At the HSE06 on r2SCAN geometries level, an O atom (bonded to 3 In and 1 Zn; to 2 In and 1 Zn without the defect; 2.51 Å from the defect) at interstitial H (charge -1; as H on metal; nearest metals In at 1.9 Å, In at 2.2 Å, Ga at 2.6 Å, Ga at 2.6 Å and Zn at 2.8 Å) in a-InGaZnO₄ (remark: such values missed their lab check; a learned potential made the glass; usually not the lowest form at this charge) shows a ¹⁷O quadrupolar coupling constant C_Q of 2.05 MHz.